Computed values

compound; system; theory; remark; ¹⁷O C_Q [MHz]
In-Ga-O in the amorphous phase (In:Ga at. ratio 2:1); "O atom (bonded to 3 In and 1 Ga; to 3 In without the defect; 3.28 Å from the defect) at an O vacancy holding two H (charge +2; as one H on metal and a hydroxyl; the missing O was bonded to 1 In and 2 Ga; nearest metals Ga at 1.8 Å, Ga at 2.0 Å, In at 2.6 Å, In at 3.3 Å and In at 3.3 Å)"; HSE06 on r2SCAN geometries; "such values missed their lab check; a learned potential made the glass; includes a lasting rearrangement of the glass"; 3.18
In-Zn-O in the amorphous phase (In:Zn at. ratio 1:2); O atom (bonded to 1 In and 3 Zn at 1.95 to 2.09 Å), non-defective cell, melt-quench realization 4; LAK on r2SCAN geometries; "such values missed their lab check; a learned potential made the glass"; 0.95
InGaZnO₄ in the amorphous state; "O atom (bonded to 1 In, 1 Ga and 1 Zn; 3.99 Å from the defect) at an O vacancy holding one H (charge -1; as H on metal; the missing O was bonded to 2 In, 1 Ga and 1 Zn; nearest metals In at 1.8 Å, Zn at 1.9 Å, Ga at 2.3 Å, In at 2.6 Å and Zn at 3.0 Å)"; HSE06 on r2SCAN geometries; "such values missed their lab check; a learned potential made the glass; it may ionize in a larger cell; metals trap two of the electrons, and in HSE06 such forms are almost never as stable as charge +1"; 4.50
amorphous In-Ga-Zn oxide (In:Ga:Zn = 2:1:3); O atom (bonded to 1 In and 2 Zn at 1.92 to 2.13 Å), defect-free, quenched sample 6; r2SCAN with semicore states; "such values missed their lab check; a learned potential made the glass"; -1.49